Ge on Si's site near the interface of SiO2 on Si0.75Ge0.25(110) strained to Si, 5.0 Å from interface 1 in a-SiO2, coordinated by 4 O / TASK (remark: one site in one model; shallow levels aren't counted) / q (E_VBM ≤ E_F ≤ E_CBM, Si0.75Ge0.25): 0.00 e